Simulation summary

With r²SCAN, we obtain for orthorhombic Pt₃RhY₄ (space group Pmm2) an interband contribution to ε_2 at 0.5 eV of 35, an interband contribution to ε_2 at 0.75 eV of 26, an interband contribution to ε_2 at 1 eV of 18, an interband contribution to ε_2 at 1.25 eV of 19, an interband contribution to ε_2 at 1.5 eV of 21 and an interband contribution to ε_2 at 2 eV of 18. Calculations on tetragonal Zn₄Cu₅Ta (space group P4/mmm) with r²SCAN yield an interband contribution to ε_2 at 0.5 eV of 122, an interband contribution to ε_2 at 0.75 eV of 51, an interband contribution to ε_2 at 1 eV of 26, an interband contribution to ε_2 at 1.25 eV of 14, an interband contribution to ε_2 at 1.5 eV of 7.7 and an interband contribution to ε_2 at 2 eV of 5.0. With r²SCAN, we obtain for BaAu6Ge2 (space group P4/mmm) an interband contribution to ε_2 at 3 eV of 11 and an interband contribution to ε_2 at 5 eV of 5.1. Calculations on orthorhombic Sn₃Zn₂Sr₂ (space group Cmcm) with r²SCAN yield an interband contribution to ε_2 at 3 eV of 14 and an interband contribution to ε_2 at 5 eV of 4.8. Calculations on tetragonal ZnBaSb₂ (space group I4/mmm) with r2SCAN+rVV10 yield an interband contribution to ε_2 at 3 eV of 19 and an interband contribution to ε_2 at 5 eV of 9.5. Calculations on Co2RhPd (space group P4/mmm) with r²SCAN yield an interband contribution to ε_2 at 3 eV of 13 and an interband contribution to ε_2 at 5 eV of 5.1. Calculations on tetragonal Al₄Au₄Mg₅ (space group I4/m) with r²SCAN yield an interband contribution to ε_2 at 0.5 eV of 149, an interband contribution to ε_2 at 0.75 eV of 84, an interband contribution to ε_2 at 1 eV of 59, an interband contribution to ε_2 at 1.25 eV of 37, an interband contribution to ε_2 at 1.5 eV of 29 and an interband contribution to ε_2 at 2 eV of 19. With r²SCAN, we obtain for tetragonal Sn₄MgSc (space group I4/mcm) an interband contribution to ε_2 at 3 eV of 19 and an interband contribution to ε_2 at 5 eV of 5.8. With r²SCAN, we obtain for tetragonal RhMoTiZr (space group P4mm) an interband contribution to ε_2 at 0.5 eV of 80, an interband contribution to ε_2 at 0.75 eV of 68, an interband contribution to ε_2 at 1 eV of 53, an interband contribution to ε_2 at 1.25 eV of 38, an interband contribution to ε_2 at 1.5 eV of 32 and an interband contribution to ε_2 at 2 eV of 27. Calculations on SrMgAu2Si2 (space group P-3m1) with r²SCAN yield an interband contribution to ε_2 at 3 eV of 12 and an interband contribution to ε_2 at 5 eV of 5.7. With r2SCAN+rVV10, we obtain for Ba2Sc2Bi2S (space group I4/mmm) an interband contribution to ε_2 at 0.5 eV of 26, an interband contribution to ε_2 at 0.75 eV of 12, an interband contribution to ε_2 at 1 eV of 7.4, an interband contribution to ε_2 at 1.25 eV of 5.2, an interband contribution to ε_2 at 1.5 eV of 6.3 and an interband contribution to ε_2 at 2 eV of 9.7. With r²SCAN, we obtain for tetragonal Ir₃RhLa₂Si₄ (space group P4̄m2) an interband contribution to ε_2 at 3 eV of 13 and an interband contribution to ε_2 at 5 eV of 9.5. With r²SCAN, we obtain for orthorhombic IrZrSc₂ (space group Cmcm) an interband contribution to ε_2 at 0.5 eV of 66, an interband contribution to ε_2 at 0.75 eV of 41, an interband contribution to ε_2 at 1 eV of 36, an interband contribution to ε_2 at 1.25 eV of 30, an interband contribution to ε_2 at 1.5 eV of 25 and an interband contribution to ε_2 at 2 eV of 19. Calculations on YSbAs2 (space group Pm) with r2SCAN+rVV10 yield an interband contribution to ε_2 at 0.5 eV of 12, an interband contribution to ε_2 at 0.75 eV of 16, an interband contribution to ε_2 at 1 eV of 20, an interband contribution to ε_2 at 1.25 eV of 22, an interband contribution to ε_2 at 1.5 eV of 21 and an interband contribution to ε_2 at 2 eV of 29. Calculations on A15 Ta with r²SCAN yield an interband contribution to ε_2 at 3 eV of 18 and an interband contribution to ε_2 at 5 eV of 10. With r²SCAN, we obtain for KGa (space group Pnma) an interband contribution to ε_2 at 3 eV of 6.7 and an interband contribution to ε_2 at 5 eV of 2.4.